First-principles data

formula; space group; functional; resistivity rise at 300 K [% per K]; resistivity at 77 K [μΩ cm]; resistivity of 8nm wire along best of three axes at 300 K [μΩ cm]; current weighted mean free path at 300 K [nm]; Drude lifetime at 300 K [fs]; electronic thermal conductivity by Wiedemann Franz at 300 K [W/(m K)]
orthorhombic Ti2ZnGa3; Cmmm, no. 65; r²SCAN; 0.38; 1.7; 22; 9.4; 16; 49